PbGeO₄ (#30) by DFT (r2SCAN) -> lowest optical phonon at the zone centre (negative if imaginary) 96.18 cm⁻¹
Mg₂CdHg₄S₇ (#160), ε_biax = +0.5% in the (0001) plane by hybrid DFT (HSE06) -> lowest optical phonon at the zone centre (negative if imaginary) 18.86 cm⁻¹
stannite Cu₂MnSnS₄, ε_biax = +1.5% in the (110) plane by DFT (r2SCAN) -> lowest optical phonon at the zone centre (negative if imaginary) 72.34 cm⁻¹
Zr₂As (#139) by DFT (r2SCAN) -> lowest optical phonon at the zone centre (negative if imaginary) 94.21 cm⁻¹
BaBiO2Cl (Cmcm) by DFT (PBEsol) -> lowest optical phonon at the zone centre (negative if imaginary) 75.73 cm⁻¹, mean lattice thermal conductivity at 300 K 3.053 W/(m K), mean lattice thermal conductivity at 300 K with a single isotope of each element 3.062 W/(m K)
V₂PtSi₂ (#71) by hybrid DFT (HSE06) -> lowest optical phonon at the zone centre (negative if imaginary) 88.21 cm⁻¹
InVO₄ (#63), shear strain of +2.25% between the [010] and [001] directions by DFT (PBEsol) -> lowest optical phonon at the zone centre (negative if imaginary) 101.5 cm⁻¹
infinite-layer SrCuO₂, +2.25% strain along the [100] axis, no transverse cell relaxation by PET-OMAD-S (machine-learned potential) -> lowest optical phonon at the zone centre (negative if imaginary) 139.4 cm⁻¹
Y₃AlC (#221) by DFT (r2SCAN) (remark: doubtful: differences from other cells or methods may come from unequal k-meshes, smearings or other settings) -> lowest optical phonon at the zone centre (negative if imaginary) 109.1 cm⁻¹
ordered Mg₀.₂Zn₀.₈O (#160) by DFT (PBEsol) -> lowest optical phonon at the zone centre (negative if imaginary) 52.29 cm⁻¹
HfSSe (P3m1) by PET-OMat-S+D3(BJ) (machine-learned potential) -> lowest optical phonon at the zone centre (negative if imaginary) 17.90 cm⁻¹
RuGe2 (C2/m) by DFT (r2SCAN) -> lowest optical phonon at the zone centre (negative if imaginary) 123.3 cm⁻¹
ZrAs₂O₆F₂ (#164), under an applied pressure of 4 GPa by rVV10 -> lowest optical phonon at the zone centre (negative if imaginary) 62.07 cm⁻¹
Ga₅N₃Sb₂ (#160) by DFT (r2SCAN) -> lowest optical phonon at the zone centre (negative if imaginary) -28.99 cm⁻¹
GdSnN (#129), under an applied pressure of 0.5 GPa by DFT (PBEsol) -> lowest optical phonon at the zone centre (negative if imaginary) 38.70 cm⁻¹
NiO₂F₂ (#2), -2.4% [010] uniaxial strain by r²SCAN+rVV10 -> lowest optical phonon at the zone centre (negative if imaginary) 164.9 cm⁻¹
BaTiS₃ (#167) by DFT (PBEsol) -> lowest optical phonon at the zone centre (negative if imaginary) -78.49 cm⁻¹
TeOBr₂I₂ (#12) by r²SCAN+rVV10 -> lowest optical phonon at the zone centre (negative if imaginary) -239.0 cm⁻¹
YMgGa (#186), under an applied pressure of 4 GPa by hybrid DFT (HSE06) -> lowest optical phonon at the zone centre (negative if imaginary) 63.42 cm⁻¹
RuCu₄ (#166) by MACE-MPA-0 (machine-learned potential) -> lowest optical phonon at the zone centre (negative if imaginary) 64.55 cm⁻¹
Ti₄Co₇Ni (#10) by CHGNet 0.3.0 (machine-learned potential) -> lowest optical phonon at the zone centre (negative if imaginary) -101.1 cm⁻¹
Pb₂MgSnSe₄ (#10), +2.25% [010] uniaxial strain by DFT (r2SCAN) -> lowest optical phonon at the zone centre (negative if imaginary) 21.75 cm⁻¹
CoPdCu₂In (#156) by PET-OMat-S (machine-learned potential) (remark: not the ground state) -> lowest optical phonon at the zone centre (negative if imaginary) 73.92 cm⁻¹
Ba2IrH5 (I4mm) by DFT (r2SCAN) -> lowest optical phonon at the zone centre (negative if imaginary) 88.23 cm⁻¹
Hg₃BeSe₂Te₂ (#160) by DFT (PBEsol) -> lowest optical phonon at the zone centre (negative if imaginary) 15.91 cm⁻¹
Nb₃SeO₈ (#12) by rVV10 -> lowest optical phonon at the zone centre (negative if imaginary) -326.8 cm⁻¹
Cs₂AlH₅ (#123) by DFT (r2SCAN) -> lowest optical phonon at the zone centre (negative if imaginary) 53.67 cm⁻¹
MnIr₂Al (#225), same cell size and shape as MnCo₂Al by PET-OMat-S (machine-learned potential) -> lowest optical phonon at the zone centre (negative if imaginary) 213.7 cm⁻¹
BaFCl (#129), same cell size and shape as EuFCl by DFT (PBEsol) -> lowest optical phonon at the zone centre (negative if imaginary) 85.96 cm⁻¹
Si (#206), under an applied pressure of 6 GPa by DFT (r2SCAN) (remark: doubtful: differences from other cells or methods may come from unequal k-meshes, smearings or other settings) -> lowest optical phonon at the zone centre (negative if imaginary) 168.5 cm⁻¹
Mg₂Zn₂Se₃Te (#5) by MACE-MPA-0 (machine-learned potential) -> lowest optical phonon at the zone centre (negative if imaginary) 64.93 cm⁻¹
AuIrS₂ (#166) by optB88-vdW -> lowest optical phonon at the zone centre (negative if imaginary) 72.01 cm⁻¹